With r2SCAN, we obtain for an O atom (bonded to 3 In and 1 Zn at 2.04 to 2.25 Å) in amorphous mixed oxide of indium, gallium and zinc in the atomic proportions 2:1:1 (defect-free, quenched sample 3) (remark: such values missed their lab check; a learned potential made the glass) an oxygen-17 quadrupolar coupling C_Q of -3.98 MHz and an electric-field-gradient (EFG) asymmetry η of 0.22. With r2SCAN, we obtain for an O atom (bonded to 2 In and 1 Ga; 3.73 Å from the defect) at an O vacancy (charge 0; the missing O was bonded to 1 In and 2 Ga; nearest metals Ga at 2.0 Å, In at 2.0 Å, Ga at 2.7 Å, Ga at 3.2 Å and In at 3.5 Å) in amorphous In-Ga-O with In:Ga = 3:1 (remark: such values missed their lab check; a learned potential made the glass) an oxygen-17 quadrupolar coupling C_Q of 4.53 MHz and an electric-field-gradient (EFG) asymmetry η of 0.56. With LAK on r2SCAN geometries, we obtain for an O atom (bonded to 1 Ga and 2 Zn; 2.99 Å from the defect) at an O vacancy holding one H (charge -1; as H on metal; the missing O was bonded to 1 Ga and 3 Zn; nearest metals Zn at 1.5 Å, Zn at 1.6 Å, Zn at 1.8 Å, Zn at 2.0 Å and Zn at 3.3 Å) in amorphous Ga-Zn-O with Ga:Zn = 1:2 (remark: such values missed their lab check; a learned potential made the glass; metals trap two of the electrons, and in HSE06 such forms are almost never as stable as charge +1; the sign means little, as η is near 1) an oxygen-17 quadrupolar coupling C_Q of -3.68 MHz. With r2SCAN, we obtain for an O atom (bonded to 1 In and 3 Zn; 3.02 Å from the defect) at an O vacancy holding one H (charge -1; as H on metal; the missing O was bonded to 1 Ga and 2 Zn; nearest metals Ga at 1.8 Å, Zn at 2.3 Å, Zn at 2.7 Å, In at 3.1 Å and Ga at 3.8 Å) in InGaZnO₄ in a low-density amorphous state at 4.75 g/cm³ (remark: such values missed their lab check; a learned potential made the glass; metals trap two of the electrons, and in HSE06 such forms are almost never as stable as charge +1) an oxygen-17 quadrupolar coupling C_Q of -1.97 MHz and an electric-field-gradient (EFG) asymmetry η of 0.33. Calculations on an O atom (bonded to 1 In and 2 Ga at 1.82 to 2.09 Å) in amorphous mixed oxide of indium, gallium and zinc in the atomic proportions 4:2:3 (defect-free, quenched sample 5) with r2SCAN (remark: such values missed their lab check; a learned potential made the glass) yield an oxygen-17 quadrupolar coupling C_Q of 5.74 MHz and an electric-field-gradient (EFG) asymmetry η of 0.30. Calculations on an O atom (bonded to 2 In, 1 Ga and 1 Zn; 2.54 Å from the defect) at interstitial H (charge -1; as a hydroxyl; nearest metals In at 2.4 Å, In at 2.6 Å, In at 2.6 Å, Ga at 2.7 Å and In at 3.0 Å) in amorphous mixed oxide of indium, gallium and zinc in the atomic proportions 5:1:3 with LAK on r2SCAN geometries (remark: such values missed their lab check; a learned potential made the glass; the structure isn't a minimum in HSE06; it may ionize in a larger cell; metals trap two of the electrons, and in HSE06 such forms are almost never as stable as charge +1) yield an oxygen-17 quadrupolar coupling C_Q of -3.02 MHz. With r2SCAN with semicore states, we obtain for an O atom (bonded to 1 In and 2 Ga at 1.85 to 2.09 Å) in amorphous mixed oxide of indium, gallium and zinc in the atomic proportions 3:2:1 (defect-free, quenched sample 1) (remark: such values missed their lab check; a learned potential made the glass) an oxygen-17 quadrupolar coupling C_Q of 4.04 MHz. With LAK on r2SCAN geometries, we obtain for an O atom (bonded to 2 In and 2 Zn; 3.45 Å from the defect) at interstitial H (charge +1; as a hydroxyl; nearest metals In at 2.5 Å, In at 2.7 Å, In at 2.7 Å, Zn at 2.8 Å and Zn at 3.0 Å) in amorphous mixed oxide of indium, gallium and zinc in the atomic proportions 5:1:6 (remark: such values missed their lab check; a learned potential made the glass) an oxygen-17 quadrupolar coupling C_Q of 1.86 MHz. With r2SCAN, we obtain for an O atom (bonded to 1 In and 3 Zn; 2.67 Å from the defect) at interstitial H (charge -1; as H on metal; nearest metals Zn at 1.7 Å, In at 1.8 Å, Zn at 2.7 Å, Zn at 2.8 Å and Zn at 2.8 Å) in amorphous In-Zn-O with In:Zn = 1:1 (remark: such values missed their lab check; a learned potential made the glass; usually not the lowest form at this charge) an oxygen-17 quadrupolar coupling C_Q of 2.53 MHz and an electric-field-gradient (EFG) asymmetry η of 0.63. With r2SCAN, we obtain for an O atom (bonded to 3 Ga; 3.24 Å from the defect) at an O vacancy holding one H (charge -1; as H on metal; the missing O was bonded to 3 In and 1 Ga; nearest metals Ga at 1.7 Å, In at 1.8 Å, In at 2.5 Å, Ga at 3.6 Å and Ga at 3.7 Å) in amorphous In-Ga-O with In:Ga = 1:1 (remark: such values missed their lab check; a learned potential made the glass; metals trap two of the electrons, and in HSE06 such forms are almost never as stable as charge +1) an oxygen-17 quadrupolar coupling C_Q of 5.00 MHz and an electric-field-gradient (EFG) asymmetry η of 0.49. Calculations on an O atom (bonded to 3 Ga at 1.85 to 1.91 Å) in amorphous In-Ga-O with In:Ga = 1:5 (defect-free, quenched sample 1) with LAK on r2SCAN geometries (remark: such values missed their lab check; a learned potential made the glass) yield an oxygen-17 quadrupolar coupling C_Q of 5.16 MHz. Calculations on an O atom (bonded to 2 In and 1 Ga at 1.82 to 2.10 Å) in amorphous mixed oxide of indium, gallium and zinc in the atomic proportions 2:3:1 (defect-free, quenched sample 1) with LAK on r2SCAN geometries (remark: such values missed their lab check; a learned potential made the glass) yield an oxygen-17 quadrupolar coupling C_Q of 4.93 MHz. Calculations on an O atom (bonded to 2 Ga and 1 Zn; 2.96 Å from the defect) at an O vacancy holding two H (charge 0; as two H on metals; the missing O was bonded to 1 Ga and 3 Zn; nearest metals Zn at 1.7 Å, Zn at 1.9 Å, Zn at 1.9 Å, Ga at 2.4 Å and In at 3.5 Å) in amorphous mixed oxide of indium, gallium and zinc in the atomic proportions 1:2:1 with r2SCAN (remark: such values missed their lab check; a learned potential made the glass; includes a lasting rearrangement of the glass) yield an oxygen-17 quadrupolar coupling C_Q of 5.42 MHz and an electric-field-gradient (EFG) asymmetry η of 0.65. With LAK on r2SCAN geometries, we obtain for an O atom (bonded to 3 Ga at 1.78 to 2.11 Å) in amorphous Ga-Zn-O with Ga:Zn = 5:1 (defect-free, quenched sample 1) (remark: such values missed their lab check; a learned potential made the glass) an oxygen-17 quadrupolar coupling C_Q of 4.97 MHz. Calculations on an O atom (bonded to 4 In; 3.11 Å from the defect) at an O vacancy holding one H (charge +1; as H on metal; the missing O was bonded to 3 In; nearest metals In at 2.1 Å, In at 2.2 Å, In at 2.3 Å, In at 3.5 Å and In at 3.8 Å) in amorphous mixed oxide of indium, gallium and zinc in the atomic proportions 10:1:1 with LAK on r2SCAN geometries (remark: such values missed their lab check; a learned potential made the glass) yield an oxygen-17 quadrupolar coupling C_Q of 1.19 MHz. With r2SCAN, we obtain for an O atom (bonded to 3 In at 2.04 to 2.08 Å) in amorphous form of In₂O₃ (defect-free, quenched sample 3) (remark: such values missed their lab check; a learned potential made the glass) an oxygen-17 quadrupolar coupling C_Q of 5.66 MHz and an electric-field-gradient (EFG) asymmetry η of 0.46.